Calculated properties

Task: estimate the r2SCAN result for ScZr₄Se₈ (space group No. 166).
Answer: occupation n_3d per Sc atom 1.8, occupation n_4d per Zr atom 2.8, occupation n_4p per Se atom 4.5 and DOS-weighted average of E − EF over occupied Se 4p states -3.87 eV

Q: What does r2SCAN give for VNi₆Pd (space group No. 123)?
A: The computed VBM–CBM gap is 0.00 eV.

Q: What does r2SCAN give for HfPd₈Zn₂ (space group No. 12)?
A: The closest Pd–Zn contact distance is 2.59 Å and the closest Hf–Pd contact distance is 2.70 Å.

Q: What does r2SCAN+U give for ZnTiMo(PO₄)₃ (space group No. 161)?
A: The formation energy per atom is -2.48 eV/atom.